Computed values

## LiAlW2O8 in P2
PET-OMAD-S (machine-learned potential) results
incompressibility: 142 GPa

## ZrTi4N5 in I4/m, under uniaxial strain of +2.4% in the [100] direction, other dimensions fixed
GGA-PBE results
average distance from each atom to its closest neighbor: 2.119 Å
shortest Ti nearest-neighbour distance: 2.087 Å
maximum distance from Ti to its first-shell neighbors: 2.248 Å